PdFe (P6_3/mmc), (0001) in-plane biaxial strain of -2% by DFT (PBEsol) → volume 12.9 Å³ per atom
WHf3O8 (P-4m2) by r2SCAN meta-GGA → volume 10.7 Å³ per atom